In2AuPd (Fm-3m, no. 225) | r2SCAN+rVV10 | formation energy -0.33 eV/atom
ordered W0.5Mo0.5N2 (Pmmn, no. 59) | r2SCAN+rVV10 | magnetic moment 0.00 μB/atom
Li6TiSi (P-4m2) | r2SCAN | density 1.26 g/cm³ | energy above competing phases 41 meV/atom | cohesive energy 2.53 eV/atom | states at Fermi level 0.45 per eV per atom
Fe4Ge3Si (R3), (11-20) surface | r2SCAN | surface energy 1.24 J/m2
WRu3O8 (Immm, no. 71) | r2SCAN | formation energy -1.48 eV/atom
BaNi2Fe2N4 (P2) | r2SCAN | largest atomic moment 3.07 μB | magnetisation 0.33 T | size of the spin polarisation at Fermi level 50 %
ArSe2 (P21) | r2SCAN+rVV10 | density 3.51 g/cm³ | energy above competing phases 17 meV/atom | cohesive energy 1.82 eV/atom
cubic Ca3N2 | r2SCANh | volume 18.5 Å³/atom
Au3Ag4Ca3 (P21/m, no. 11) | r2SCAN | magnetic moment 0.00 μB/atom
Mg3Sb2 (111) (Ia-3, no. 206) | r2SCAN | surface energy 0.43 J/m2
CuN3 (I41/amd, no. 141) | HSE06 | calculated least direct gap 2.04 eV [measured: CuN3 (I41/a): band gap = 4.17 eV]
TiCoB (Pnma) | r2SCAN | magnetic moment 0.00 μB/atom